crystal  theory  result
BAs(110) on top of Ag2BaGeS4(001), coincidence cell 2  r2SCAN+rVV10 with HSE06 band edges  valence band lineup (BAs measured from Ag2BaGeS4) 1.14 eV; conduction band lineup (BAs measured from Ag2BaGeS4) 1.27 eV
Al0.8125Ga0.1875As0.5P0.5/Al0.375Ga0.625As0.25P0.75 on AlAs0.9375P0.0625(110)  HSE06+SOC  conduction band lineup (Al0.375Ga0.625As0.25P0.75 measured from Al0.8125Ga0.1875As0.5P0.5) 0.150 eV; valence band lineup (Al0.8125Ga0.1875As0.5P0.5 measured from Al0.375Ga0.625As0.25P0.75) -0.198 eV; calculated bandgap of Al0.8125Ga0.1875As0.5P0.5 1.99 eV; calculated bandgap of Al0.375Ga0.625As0.25P0.75 1.95 eV
bilayer with SnSe2 on top of ZrNCl  HSE06 with r2SCAN's spin-orbit shift  calculated bandgap of ZrNCl 2.88 eV; calculated bandgap of SnSe2 1.45 eV
Ge(100)/Pt interface  r2SCAN  interfacial energy -2.16 J m⁻²